| crystal | symmetry | theory | result |
|---|---|---|---|
| intermetallic BaZnGa | P1̄, triclinic | r2SCAN meta-GGA | mean Bader basin volume (Ba) 31.3 Å³; mean Bader basin volume (Zn) 26.1 Å³; mean Bader basin volume (Ga) 29.1 Å³ |
| CaH4P2O8 | P-1 | r2SCAN meta-GGA | mean Bader basin volume (Ca) 12.1 Å³; mean Bader basin volume (H) 1.4 Å³; mean Bader basin volume (P) 2.8 Å³; mean Bader basin volume (O) 15.9 Å³ |
| intermetallic Th₂Al | I4/mcm, tetragonal | r2SCAN meta-GGA | mean Bader basin volume (Th) 30.8 Å³; mean Bader basin volume (Al) 23.2 Å³ |
| YVO3 | Imma | r2SCAN+U | mean Bader basin volume (Y) 12.6 Å³; mean Bader basin volume (V) 7.6 Å³; mean Bader basin volume (O) 12.2 Å³ |
| lanthanum cerium actinium nitride La₄Ce₃AcN₈ | R3̄m, rhombohedral | r2SCAN meta-GGA | mean Bader basin volume (La) 20.2 Å³; mean Bader basin volume (Ce) 18.5 Å³; mean Bader basin volume (Ac) 21.8 Å³; mean Bader basin volume (N) 16.3 Å³ |
| intermetallic NaTi₃Bi₅ | P6/mmm, hexagonal | r2SCAN+rVV10 | mean Bader basin volume (Na) 13.4 Å³; mean Bader basin volume (Ti) 12.9 Å³; mean Bader basin volume (Bi) 40.7 Å³ |
| thallium manganese hafnium telluride Tl₃Mn₂HfTe₆ | C2/m, monoclinic | r2SCAN+rVV10 | mean Bader basin volume (Tl) 30.0 Å³; mean Bader basin volume (Mn) 14.0 Å³; mean Bader basin volume (Hf) 15.3 Å³; mean Bader basin volume (Te) 37.3 Å³ |
| strontium palladium phosphide SrPdP | P6̄m2, hexagonal | r2SCAN meta-GGA | mean Bader basin volume (Sr) 18.6 Å³; mean Bader basin volume (Pd) 23.3 Å³; mean Bader basin volume (P) 24.3 Å³ |
| intermetallic CaMgIr₄ | F4̄3m, cubic | r2SCAN meta-GGA | mean Bader basin volume (Ca) 11.7 Å³; mean Bader basin volume (Mg) 6.1 Å³; mean Bader basin volume (Ir) 21.2 Å³ |
| C₁₀H₁₂CuN₄O₄ | P2₁/c, monoclinic | r2SCAN+rVV10 | mean Bader basin volume (Cu) 10.9 Å³; mean Bader basin volume (C) 9.5 Å³; mean Bader basin volume (O) 16.1 Å³; mean Bader basin volume (N) 11.9 Å³; mean Bader basin volume (H) 5.6 Å³ |
| cerium iron bromide CeFe₂Br₈ | C2/m, monoclinic | r2SCAN+U+rVV10 | mean Bader basin volume (Ce) 19.1 Å³; mean Bader basin volume (Fe) 14.0 Å³; mean Bader basin volume (Br) 37.8 Å³ |
| francium zinc fluoride Fr₂Zn₃F₈ | C2/m, monoclinic | r2SCAN meta-GGA | mean Bader basin volume (Fr) 40.6 Å³; mean Bader basin volume (Zn) 9.1 Å³; mean Bader basin volume (F) 15.3 Å³ |
| Ca2Cu3Si5 | Ibam | r2SCAN meta-GGA | mean Bader basin volume (Ca) 12.9 Å³; mean Bader basin volume (Cu) 15.3 Å³; mean Bader basin volume (Si) 18.1 Å³ |
| tau-Mo₂Co₂₁B₆ | - | r2SCAN meta-GGA | mean Bader basin volume (Mo) 13.2 Å³; mean Bader basin volume (Co) 10.1 Å³; mean Bader basin volume (B) 7.3 Å³ |
| CrSb2S6 | C2/m | r2SCAN+rVV10 | mean Bader basin volume (Cr) 9.7 Å³; mean Bader basin volume (Sb) 15.9 Å³; mean Bader basin volume (S) 25.8 Å³ |
| cesium indium vanadium bromide Cs₂InVBr₆ | Fm3̄m, cubic | r2SCAN+U+rVV10 | mean Bader basin volume (Cs) 40.9 Å³; mean Bader basin volume (In) 25.2 Å³; mean Bader basin volume (V) 10.4 Å³; mean Bader basin volume (Br) 38.4 Å³ |